Simulation summary

formula & space group & case & functional & remark & semilocal ionization energy [eV] & electron affinity χ from a semilocal functional [eV] & experiment \\
\hline
Hg(NO3)2 & Pa-3 & (111) slab & r2SCAN+rVV10 & - & 8.21 & 5.64 & - \\
Ba2ZnGaAsO3 & P4/nmm & (001) slab & r2SCAN+rVV10 & - & 1.85 & 1.56 & - \\
CsNaSi2 & I41/acd & (001) slab & r2SCAN+rVV10 & - & 2.10 & 0.96 & - \\
cubic Cs3Sb & Fm-3m & (110) surface & r2SCAN+rVV10 & - & 2.00 & 0.75 & Cs3Sb (DO3, Fm-3m): electron affinity 0.45 eV (film, approximate, p-type photocathode layer with excess Sb, optical absorption and photoemission); Cs3Sb (phase not stated): ionisation energy 2.05 eV (intrinsic photoelectric threshold) \\
TlCO3 & R-3 & (0001) slab & r2SCAN+rVV10 & - & 5.74 & 3.57 & - \\
CsSi & C2/c & (100) slab & r2SCAN+rVV10 & - & 2.22 & 0.44 & - \\
ZrMo2O8 & C2 & (001) surface & r2SCAN+rVV10 & - & 8.74 & 6.94 & - \\
HfSi2N4 & P-3m1 & (0001) surface & r2SCAN+rVV10 & - & 6.56 & 5.12 & - \\
Nb4SbO8(PO4)3 & P-4 & (001) slab & r2SCAN+rVV10 & - & 9.20 & 6.00 & - \\
Li2Mo2O7 & P-1 & (001) slab & r2SCAN+rVV10 & - & 8.29 & 5.27 & - \\
KMo2O4F5 & Pmn21 & (100) slab & r2SCAN+rVV10 & - & 9.32 & 5.99 & - \\
Sr4Nd4Ga3AlO16 & C2 & (001) surface, against: CdTe & r2SCAN meta-GGA & 4f levels left out & 4.46 & 0.38 & - \\
Rb2WS4 & P21/m & (10-1) slab, against: water & r2SCAN+rVV10 & - & 4.85 & 2.53 & - \\
CaBi2O6 & P-31m & (0001) surface & r2SCAN+rVV10 & - & 6.41 & 4.81 & - \\
Hg3ZnF4 & P21/c & (111) slab & r2SCAN+rVV10 & - & 6.48 & 4.52 & - \\
Li2HfCl6 & R-3 & (0001) surface & r2SCAN+rVV10 & - & 8.32 & 3.85 & - \\
InGa2AlO6 & Pna21 & (112) slab & r2SCAN+rVV10 & - & 7.58 & 4.45 & - \\
Ga3SbO6F2 & Cmmm & (100) slab & r2SCAN+rVV10 & about 0.3 eV more on a face of like energy & 8.28 & 5.97 & - \\
KNaGa2Ti4O12 & P-1 & (001) slab & r2SCAN+rVV10 & - & 4.66 & 1.09 & - \\
Mn2SnO6 & P-31m & (10-11) slab & r2SCAN+rVV10 & - & 7.49 & 5.71 & - \\
Na2LiYIn2S6 & C2/m & (131) slab, against: water & r2SCAN meta-GGA & - & 5.72 & 3.19 & - \\
BaGeN2 & Cmce & (100) surface & r2SCAN+rVV10 & - & 4.86 & 2.15 & - \\
Ac2Se3 & I-42d & (001) slab & r2SCAN meta-GGA & - & 4.71 & 2.38 & - \\
GaAsO4 & P2/c & (101) slab, atoms: as cut & r2SCAN+rVV10 & - & 8.85 & 4.86 & - \\